Calculated properties

With r²SCAN+rVV10, we obtain for the reaction Si-O + H2O → Si-OH + H-O of one molecule with one Si-O bond in amorphous SiO2 (at one 1.61 Å bond picked for a low transition state, with the attacked Si bonded to 4 O, and the leaving O to 2 Si at an angle of 132° to the bond, with the molecule beside it, before it reacts) (remark: a learned potential made the glass) a QTAIM charge of the attacked Si center of 3.25 e, an AIM charge on the departing oxygen atom of -1.63 e, a net Bader charge on the reacting molecule's O of -1.23 e and a net atomic charge of the transferred H from Bader analysis of 0.62 e. With r²SCAN+rVV10, we obtain for the reaction Si-H + H2O → Si-OH + H2 of one molecule with one Si-H bond in amorphous SiCN:H with a hydrogen content of 39 at.% (simulation cell Si$_{36}$N$_{22}$C$_{28}$H$_{54}$) (at one 1.49 Å bond picked as typical, with the attacked Si bonded to 1 H and 3 C, and the leaving H to 1 Si, with the molecule beside it, before it reacts) (remark: the glass is a bond-switching model) a QTAIM charge of the attacked Si center of 2.74 e, an AIM charge on the departing hydrogen atom of -0.68 e, a net Bader charge on the reacting molecule's O of -1.25 e and a net atomic charge of the transferred H from Bader analysis of 0.61 e. Calculations on the reaction Si-O + NH3 → Si-NH2 + H-O of one molecule with one Si-O bond in amorphous carbon-doped silicon oxide (SiCOH) with a methyl/Si molar ratio of two thirds (represented by Si$_{27}$C$_{18}$O$_{45}$H$_{54}$) (at one 1.61 Å bond picked as typical, with the attacked Si bonded to 4 O, and the leaving O to 2 Si at an angle of 139° to the bond, in the product) with r²SCAN+rVV10 (remark: the glass is a bond-switching model) yield a QTAIM charge of the attacked Si center of 3.23 e, an AIM charge on the departing oxygen atom of -1.47 e, a net Bader charge on the reacting molecule's N of -1.63 e and a net atomic charge of the transferred H from Bader analysis of 0.64 e. With r²SCAN+rVV10, we obtain for the reaction Si-O + NH3 → Si-NH2 + H-O of one molecule with one Si-O bond in amorphous SiO$_{2}$ (OH/Si = 1/6, modeled as Si$_{36}$O$_{75}$H$_{6}$) (at one 1.63 Å bond picked for a low transition state, with the attacked Si bonded to 4 O, and the leaving O to 2 Si at an angle of 138° to the bond, with the molecule beside it, before it reacts) (remark: the glass is a bond-switching model) a QTAIM charge of the attacked Si center of 3.26 e, an AIM charge on the departing oxygen atom of -1.64 e, a net Bader charge on the reacting molecule's N of -1.35 e and a net atomic charge of the transferred H from Bader analysis of 0.48 e.